DFT (r2SCAN) predicts that MoB in #187 has a total magnetic moment per atom of 0.0 Bohr magnetons per atom.
r2SCAN+rVV10 predicts that an Al2SbAs(103) slab in #122 has a surface energy of 1.0 J/m^2.
HSE06 with spin-orbit coupling gives Ba3BiP in #14 a HSE06 band-gap energy (SOC included) of 0.84 eV, a HSE06 spin splitting at the valence band maximum of 0.000 meV, a linear spin-splitting coefficient at the valence band maximum (HSE06) of 0.00 eV Å, a Rashba character of the spin texture around the valence band maximum in HSE06 of 0.00 %, a spin splitting at the bottom of the conduction band with the HSE06 hybrid functional of 0.000 meV and a linear spin-splitting coefficient at the conduction band minimum (HSE06) of 0.00 eV Å.
DFT (r2SCAN) gives a PrInO3(11-20) slab in #185 a surface energy of 0.9 J/m^2.
RPBE gives a NaAu2Al2(112) slab in #129 (slab: large) an oxygen adsorption energy calculated with the RPBE functional of -2.009 eV.
r2SCAN+rVV10 predicts that a cubic perovskite PbTiO3(310) slab has a surface energy of 1.2 J/m^2.
DFT (r2SCAN) gives a Fe6Ga2B(211) slab in #225 a surface energy of 1.9 J/m^2.
hybrid DFT (HSE06) gives SrWN3 in P1 a total magnetic moment per atom of 0.0 Bohr magnetons per atom.
r2SCAN+rVV10 gives SbSe in #164 a volumetric mass density of 5.93 g/cm3, an E_hull (compound itself excluded from the hull) of 20 meV atom⁻¹, an E_coh of 2.95 eV atom⁻¹ and a Fermi-level density of states of 0.03 per eV per atom.
DFT (r2SCAN) predicts that ZrCu2Si2 in I4/mmm has an energy of adsorption of OH (r²SCAN meta-GGA) of -0.90 eV, an E_ads(Cl) from r2SCAN of -1.61 eV and a r²SCAN adsorption energy difference ΔE_Cl − ΔE_OH of -0.709 eV.
DFT (r2SCAN) predicts that ZrPtAl in #189 has a ΔEf of -1.1 eV atom⁻¹.
r2SCAN+rVV10 predicts that a BaEr2Te4(111) slab in #62 has a surface energy of 0.7 J/m^2.
r2SCANh gives Ba15MgSn8O32 in #8 a total magnetic moment per atom of 0.0 Bohr magnetons per atom.
DFT (r2SCAN) predicts that CoSi26C27 in #216 has a volumetric mass density of 3.31 g/cm3, an E_hull (compound itself excluded from the hull) of 68 meV atom⁻¹, an E_coh of 6.37 eV atom⁻¹ and a Fermi-level density of states of 0.04 per eV per atom.
DFT (r2SCAN) predicts that Sr3Ta2O8 in C2/c has a ΔEf of -3.2 eV atom⁻¹.
DFT (r2SCAN) predicts that Sc5ZrN4 in C2/m has an elongation of the Wulff shape of 1.01, a flatness of the crystal's equilibrium form of 1.09, a surface area fraction of the dominant form on the equilibrium crystal shape of 62 %, a Wulff-averaged surface energy of 1.315 J/m^2, an E_form (5 nm NP) of -1.537 eV atom⁻¹ and an equilibrium morphology sphericity of 0.82.
DFT (r2SCAN) gives Ce3GeTe2 in #12 a ΔEf of -1.5 eV atom⁻¹.
r2SCAN+rVV10 predicts that Na5TlF8 in #82 has a total magnetic moment per atom of 0.0 Bohr magnetons per atom.
r2SCAN+rVV10 predicts that an Ag2HgGeTeSe3(111) slab in #8 has a surface energy of 0.4 J/m^2.
DFT (r2SCAN) gives Mn2Ru4GaGe in #166 a ΔEf of -0.4 eV atom⁻¹.
DFT (r2SCAN) gives the H_i defect in Ge3Si13 in #1 a V(host + one H atom) − V(host) of 8.0 Å³ and a ΔM_tot of the cell on adding one H atom of 0.00 μ_B.
HSE06 without dispersion (on r2SCAN+rVV10's structures) predicts that tetradymite-type Sb2Te2Se (scheme: MBD-FI, parts: layers) has a HSE06 interlayer binding energy without van der Waals correction of 1.1 meV Å⁻².
DFT (r2SCAN) predicts that Mo3Al2Si4 in #5 has a shear modulus μ of 147 GPa and a Young's modulus of elasticity of 355 GPa.
r2SCAN+rVV10 predicts that LaPdI in #164 has a cell volume per atom of 32 Å³/atom.
the study of a defect in HSE06 (with r2SCAN's lattice and size correction) gives the F_i defect in TiO2-II a donor level below the CBM (HSE06) of 1.81 eV, an acceptor transition level of the defect above the valence band maximum (HSE06) of 2.40 eV and a deepest defect transition level measured from the nearer of the VBM and CBM (HSE06) of 1.81 eV.
hybrid DFT (HSE06) gives AgCdZnGaS4 in I-4 a calculated band-gap energy of 2.4 eV.
r2SCAN+rVV10 gives Sc9In3N2 in P4/mmm a bulk modulus B of 94 GPa.
DFT (r2SCAN) predicts that the (130) surface of Sr2CdAs2 in Cmc21 has a surface energy of 0.7 J/m^2.
r2SCAN+U predicts that Mg3V2O8 in #64 has a ΔEf of -2.8 eV atom⁻¹.
DFT (r2SCAN) gives a TiCrAs2(10-12) slab in #164 a WF of 4.6 eV.
r2SCAN+rVV10 predicts that BaPt(PO4)2 in #12 has a total magnetic moment per atom of 0.0 Bohr magnetons per atom.
DFT (r2SCAN) gives MoN in #194 a total magnetic moment per atom of 0.0 Bohr magnetons per atom.